* In₂Sb₂S₃Te₃, sheet: SCAN (remark: doubtful) electron affinity 4.82 eV
* Bi₂Te₂S, sheet, uniaxially strained by +3.6% along a shortest lattice vector, transverse dimensions unchanged: PBE mean distance to the nearest neighbour 3.040 Å, height between the outermost atoms 6.954 Å, shortest distance from Bi to its first shell of neighbours 3.028 Å, longest distance from Bi to its first shell of neighbours 3.071 Å
* demicheleite-(Cl) (BiSCl) in Pnma, -4.5% uniaxial strain along [010]: LDA hole mass (harmonic mean over directions) 0.534 m_e, energy relative to the unstrained cell 8.805 meV/atom, uniaxial stress, positive in tension -2.708 GPa
* Ta2WMoAl12 in Pmmm: PBEsol volume 15.2 Å³/atom
* BaSrFeBiO6 in F-43m, at 8 GPa: revTPSS (remark: not the ground state) largest spin moment on one atom 2.453 μB
* rutile SnO₂, +2% (001) biaxial strain, out-of-plane dimension fixed: PBE+D3(BJ) lowest optical phonon at the zone centre (negative if imaginary) 101.2 cm⁻¹
* CuPt-ordered InGaSb₂, (0001) biaxial strain, ε = -1.2%: PBE strain normal to the (0001) plane 0.611 %
* CdPbO₂, sheet, isotropic in-plane strain of -2%: PBE+D3 (remark: doubtful) electron affinity 2.50 eV
* trigonal Ta₃NbV₂N₆ in P321, (0001) biaxial strain, ε = +1.6%: PET-OMat-S (machine-learned potential) volume 11.1 Å³/atom
* tetragonal BaFe₂TiO₆ in P4/mmm: MACE-MPA-0 (machine-learned potential) (remark: without LO-TO splitting) highest zone-center phonon frequency 656 cm-1
* SnBr4 in P21/c, +2.25% shear strain between [010] and [001]: LAK (remark: doubtful) hole mass (harmonic mean over directions) 1.362 m_e
* rhombohedral Co₂Ni₂Mn in R3̄m: PET-OMat-S (machine-learned potential) lowest optical phonon at the zone centre (negative if imaginary) 92.55 cm⁻¹
* Mn2STe in P3m1, on the lattice of Cd2STe: PW91 net magnetic moment 2.48 μB/atom
* orthorhombic HfNbSi₂ in Pmmm: r²SCAN+rVV10 calculated band gap 0.00 eV
* CePbCuO4 in I4mm: PBEsol formation energy -1.95 eV/atom
* C15 YIr₂, (001) biaxial strain, ε = -0.5%: PBEsol lowest optical phonon at the zone centre (negative if imaginary) 54.63 cm⁻¹